Ir$_4$Ge$_3$Sb$_6$Te$_3$ (space group R$\bar{3}$, No. 148), (11$\bar{2}$0) surface by r2SCAN meta-GGA (remark: may be polar) => surface energy σ 1.1 J/m2
copper germanium telluride (space group Pnma, No. 62), (100) surface by r2SCAN meta-GGA (remark: perhaps lowered by a distortion) => surface energy σ 0.2 J/m2
Ba$_3$Pt$_4$As$_4$ (space group Immm, No. 71), (013) surface by r2SCAN meta-GGA => surface energy σ 0.7 J/m2
C15 Laves phase BaPd2 (space group Fd-3m), (311) surface by r2SCAN+rVV10 => surface energy σ 1.2 J/m2
Li$_3$MgBiSe (space group R3m, No. 160), (01$\bar{1}$2) surface by r2SCAN+rVV10 (remark: may be polar) => surface energy σ 0.5 J/m2
Li$_3$SnGe$_2$ (space group Cmcm, No. 63), (111) surface by r2SCAN+rVV10 (remark: perhaps lowered by a distortion) => surface energy σ 0.6 J/m2
Ta$_{13}$Nb$_2$ (space group P4$_2$/mnm, No. 136), (101) surface by r2SCAN meta-GGA => surface energy σ 2.7 J/m2
LiCu$_5$V$_2$S$_8$ (space group P$\bar{4}$2m, No. 111), (001) surface by r2SCAN meta-GGA => surface energy σ 0.3 J/m2
TiMoC$_2$ (space group R$\bar{3}$m, No. 166), (10$\bar{1}$4) surface by r2SCAN meta-GGA => surface energy σ 1.4 J/m2
Na$_4$CdTl$_3$ (space group P$\bar{4}$m2, No. 115), (112) surface by r2SCAN meta-GGA => surface energy σ 0.4 J/m2
RbMnHfF$_7$ (space group Cmcm, No. 63), (130) surface by r2SCAN+U => surface energy σ 0.4 J/m2
Cu$_7$Be$_6$ (space group P4/m, No. 83), (001) surface by r2SCAN meta-GGA => surface energy σ 2.0 J/m2
RbAu$_2$Ga (space group Pmna, No. 53), (101) surface by r2SCAN meta-GGA => surface energy σ 0.3 J/m2
Ti$_8$NbGa$_2$SbH$_3$ (space group P4/mmm, No. 123), (113) surface by r2SCAN meta-GGA => surface energy σ 1.6 J/m2
Zr$_5$Pb$_2$Te (space group Cmcm, No. 63), (001) surface by r2SCAN+rVV10 => surface energy σ 1.4 J/m2
Y$_4$ZrRuRhN (space group Cc, No. 9), (30$\bar{1}$) surface by r2SCAN meta-GGA => surface energy σ 1.4 J/m2
WSi$_{12}$As$_6$ (space group R$\bar{3}$, No. 148), (2$\bar{1}$$\bar{1}$6) surface by r2SCAN meta-GGA => surface energy σ 0.5 J/m2
Zr$_2$Ru$_6$B (space group Fm$\bar{3}$m, No. 225), (110) surface by DFT (PBEsol) => surface energy σ 2.7 J/m2
Al$_6$TeO$_{12}$ (space group C2/m, No. 12), (001) surface by r2SCAN meta-GGA => surface energy σ 1.2 J/m2
Cs$_2$TlP$_7$ (space group Cm, No. 8), (001) surface by r2SCAN+rVV10 (remark: may be polar) => surface energy σ 0.5 J/m2
NaAl$_4$W$_3$Re$_4$O$_{27}$ (space group P2$_1$, No. 4), (100) surface by r2SCAN meta-GGA => surface energy σ 1.0 J/m2
ordered Sr$_{0.25}$Ca$_{0.75}$O (space group Pm$\bar{3}$m, No. 221), (210) surface by r2SCAN meta-GGA => surface energy σ 1.1 J/m2
RbPrCdS3 (space group Cmcm), (130) surface by r2SCAN+rVV10 => surface energy σ 0.5 J/m2
Sc3AgN (scandium silver nitride) (space group Pm-3m, no. 221), (310) surface by r2SCAN meta-GGA => surface energy σ 1.6 J/m2
CaAuSi$_3$ (space group I4mm, No. 107), (112) surface by r2SCAN meta-GGA => surface energy σ 0.8 J/m2
CuAl$_2$Si$_2$As$_5$ (space group C2, No. 5), (101) surface by r2SCAN meta-GGA => surface energy σ 0.8 J/m2
Sc$_2$TcNi (space group Fm$\bar{3}$m, No. 225), (310) surface, ISPIN = 1 by r2SCAN+rVV10 => surface energy σ 2.1 J/m2
K3TeSe2Cl (space group Amm2), (122) surface by r2SCAN+rVV10 => surface energy σ 0.3 J/m2
β-moly disilicide, (10$\bar{1}$1) surface by r2SCAN meta-GGA => surface energy σ 2.1 J/m2
Nb3W (space group Fm-3m), (111) surface by DFT (PBEsol) => surface energy σ 2.9 J/m2
Sc$_2$Tc$_3$Ru (space group P6$_3$/mmc, No. 194), (10$\bar{1}$0) surface by r2SCAN meta-GGA => surface energy σ 2.2 J/m2
Ti2VC3 (space group P63/mmc), (20-23) surface by DFT (PBEsol) => surface energy σ 2.7 J/m2